Task: estimate the BLYP result for NaBaLaWO6 (space group F-43m).
Answer: formation energy per atom -2.93 eV per atom

Q: What does TM give for ScFeGa5 (space group P4/mmm)?
A: The formation energy per atom is -0.44 eV per atom.

Task: estimate the r2SCAN meta-GGA result for Zr2CN4 (space group P-3m1).
Answer: formation energy per atom -1.35 eV per atom

Q: What does PET-MAD-S 1.6 (machine-learned potential) give for Ti6HfAl (space group P-6m2)?
A: The formation energy per atom is -0.09 eV per atom.

Task: estimate the PET-MAD-S 1.6 (machine-learned potential) result for Sn6S2SeTe3 (space group C2/m).
Answer: formation energy per atom -0.33 eV per atom

Task: estimate the PET-MAD-S 1.6 (machine-learned potential) result for Ta2NbCN2 (space group Cm).
Answer: formation energy per atom -1.10 eV per atom

Q: What does mBEEF give for Cs2MoOBr5 (space group I4mm)?
A: The formation energy per atom is -1.62 eV per atom.

Q: What does PET-OMat-S (machine-learned potential) give for ordered Si0.25Ge0.75SSe (space group P1)?
A: The formation energy per atom is -0.35 eV per atom.

Q: What does PET-MAD-S 1.6 (machine-learned potential) give for Cd3ZnSe3Te (space group Pm)?
A: The formation energy per atom is -0.73 eV per atom.

Q: What does WC give for ZnCdSe2 (space group P4/mmm)?
A: The formation energy per atom is -0.44 eV per atom.

Q: What does PET-OMat-S (machine-learned potential) give for Re2N (space group P63/mmc)?
A: The formation energy per atom is -0.03 eV per atom.
Measurements on Re2N (phase not stated) find a formation enthalpy of 4.1 kJ/mol, or 0.014 eV/atom (298 K).

Q: What does rSCAN give for Cs2LiLuCl6 (space group Fm-3m) (remark: doubtful: it includes the strain energy of another functional's geometry)?
A: The formation energy per atom is -2.42 eV per atom.